First-principles data

| Compound | Case | Theory | Remark | Binding energy relative to interstitial H 5.8 Å into amorphous InGaZnO4, bound positive, Fermi level at the amorphous InGaZnO4 valence band edge [eV] | H dissociation energy to interstitial H 5.8 Å into a-InGaZnO4, EF at mid-gap of a-InGaZnO4 [eV] | H dissociation energy to interstitial H 5.8 Å into a-InGaZnO4, EF at the CBM of a-InGaZnO4 [eV] |
|---|---|---|---|---|---|---|
| substitutional W on an Ga site with added H near the amorphous HfO2/amorphous InGaZnO4 interface | 6.1 angstroms inside the InGaZnO4 (amorphous) from interface 1 | HSE06 | one site in one model; includes a wider rearrangement of the stack; an unsure charge correction; not checked against measurements | -0.16 | -0.16 | -0.16 |